First-principles data

crystal	system	method	remark	initial-state C 1s binding-energy shift caused by the defect (mean over 5 atoms 3.1 Å from the defect's centre, the higher in value of 2 sorts there) [eV]	initial-state Si 2p binding-energy shift caused by the defect (one atom 3.5 Å from the defect's centre) [eV]	initial-state O 1s binding-energy shift caused by the defect (one atom 3.5 Å from the defect's centre) [eV]	initial-state Si 2p binding-energy shift caused by the defect (one atom 3.6 Å from the defect's centre) [eV]
SiO2 on the polar planes of SiC (4H polytype, model 4)	C dangling bond (backed by three Si) (charge -1; 0.8 Å into the 4H-SiC from the interface at the C face (000-1) of 4H-SiC; nearest its centre are C at 0.0 Å, Si at 1.8 Å and Si at 1.8 Å) in a stack	PBEsol on HSE06 geometries	atoms' shifts narrowly missed their lab check; one small model of the interface	-0.51	-0.48	-0.47	-0.43